Calculated properties

formula; symmetry; case; functional; mean binding energy of N in the voids [eV per atom]; swelling on filling with N [%]; energy above rivals once filled with N [meV per atom]; size of the change of volume for each N atom added [Å³]; mean binding energy of the N that fills it [eV]
V3Al; Fm-3m; element: N; DFT (r2SCAN); 2.08; 3.6; 142; 2.0; 2.08